Calculated properties

- AuCuZnAl [F-43m]: PBEsol min. optical phonon freq. at Γ (imag. as negative) 100.1 cm⁻¹
- Al5N2P2Sb [R3m]: PET-OMat-S (machine-learned potential) elastic constant C44 34.57 GPa, Poisson's ratio (Hill) 0.318, polycrystalline longitudinal elastic wave velocity vl 6.276 km/s, transverse elastic wave velocity in the polycrystal 3.245 km/s, elastic-constant Debye temperature TD 416.4 K
- Ca6Mg2Cu3Ag [I4mm]: PBEsol bulk modulus B0 34 GPa
- ordered MoAs0.5P0.5 [Imm2]: SevenNet-0 (machine-learned potential) min. optical phonon freq. at Γ (imag. as negative) 87.35 cm⁻¹
- CoNiB2 [Amm2], at a pressure of 12 GPa: HSE12s computed band gap 0.00 eV
- ScAgCd2 [Fm-3m], +0.8% (111) biaxial strain: TM DOS near EF (about ±0.2 eV) 0.439 states/eV per atom, average Fermi velocity 5.628 10⁵ m/s, strain energy per atom 1.106 meV/atom, average in-plane stress (tensile positive) 1.513 GPa
- ordered ZrTiSi0.5Ge0.5 [Imma]: LDA (remark: doubtful: it includes the strain energy of another functional's geometry) ΔH_mix relative to ZrTiSi (P4/nmm) and ZrTiGe (P4/nmm) 0.266 meV/atom
- Li2CaSnTe2Se2 [Fmm2]: PBEsol+SOC (remark: doubtful: it includes the strain energy of another functional's geometry) E_f -0.92 eV atom⁻¹
- Hf2Mo [Cmcm]: PBEsol+DMFT largest long-lived d-shell local moment in the paramagnetic state 0.172 μB, maximum equal-time d-shell moment 1.722 μB, mass enhancement m*/m 1.066
- VRuCuZn [F-43m]: PBEsol (remark: doubtful: the cell is unstable against strain in DFT) elastic constant C11 188.2 GPa, elastic constant C12 208.5 GPa, elastic constant C44 76.21 GPa
- ZrTiGeS6 [P3m1]: HSE06+D3(BJ) elastic constant C13 11.84 GPa, elastic constant C33 53.20 GPa, elastic constant C44 17.68 GPa, Poisson's ratio (Hill) 0.211
- SrCa2SSe2 [Immm], -2.4% biaxial strain in the (001) plane: r2SCAN+D3(BJ) ε∞ (isotropic average) 4.886, static refractive index n(0) averaged over directions 2.210
- B2 MnPd [Pm-3m], +2% (110) biaxial strain: HSE06 (remark: not the ground state; doubtful) strain energy per atom 3.173 meV/atom
- Sc2Zr2FeRuCo2 [I4mm]: HSE06 computed band gap 0.00 eV
- AgBiO2 [C2/m]: revPBE0 computed minimum direct energy gap 4.118 eV
- Al4NAs3 [Pmm2]: PBEsol average volume per atom 18.9 A^3/atom